With r2SCAN+rVV10//rev-vdW-DF2, we obtain for AlCpCl2 adsorbed on Al/Ru-terminated RuAl(110) (remark: the same calculation in rev-vdW-DF2 missed its lab check on binding energies; an adsorbate's ring lies on the surface, and has nearly left its metal; the slab's lower magnetic state isn't used) a harmonic-oscillator adsorption free energy at 10 Pa, 200 °C of -2.27 eV, a harmonic-oscillator adsorption free energy at 10 Pa, 300 °C of -1.96 eV and a harmonic-oscillator adsorption free energy at 10 Pa, 400 °C of -1.66 eV. Calculations on Al(MeCp)Cl2 adsorbed on Al-terminated D023-ZrAl3(110) with rev-vdW-DF2 (remark: this method missed its lab check on binding energies) yield a harmonic-oscillator adsorption free energy at 10 Pa, 200 °C of -1.02 eV, a harmonic-oscillator adsorption free energy at 10 Pa, 300 °C of -0.74 eV and a harmonic-oscillator adsorption free energy at 10 Pa, 400 °C of -0.47 eV. Calculations on AlH2Cp adsorbed on Al-terminated Ni2Al3(10-11) with rev-vdW-DF2 (remark: this method missed its lab check on binding energies; an adsorbate's ring lies on the surface, and has nearly left its metal) yield a harmonic-oscillator adsorption free energy at 10 Pa, 200 °C of -0.87 eV, a harmonic-oscillator adsorption free energy at 10 Pa, 300 °C of -0.54 eV and a harmonic-oscillator adsorption free energy at 10 Pa, 400 °C of -0.22 eV. With optB88-vdW//rev-vdW-DF2, we obtain for Al(N(CH3)2)3 adsorbed on Al/Cu-terminated η2-CuAl(001) (axes b < c < a) (remark: the same calculation in rev-vdW-DF2 missed its lab check on binding energies) a harmonic-oscillator adsorption free energy at 10 Pa, 200 °C of -1.65 eV, a harmonic-oscillator adsorption free energy at 10 Pa, 300 °C of -1.35 eV and a harmonic-oscillator adsorption free energy at 10 Pa, 400 °C of -1.05 eV. Calculations on Al(Me-amd)(CH3)2 adsorbed on Al/Cu-terminated θ-CuAl2(101) (Me-amd: N,N'-dimethylacetamidinate) with rev-vdW-DF2 (remark: this method missed its lab check on binding energies) yield a harmonic-oscillator adsorption free energy at 10 Pa, 200 °C of 0.19 eV, a harmonic-oscillator adsorption free energy at 10 Pa, 300 °C of 0.50 eV and a harmonic-oscillator adsorption free energy at 10 Pa, 400 °C of 0.81 eV.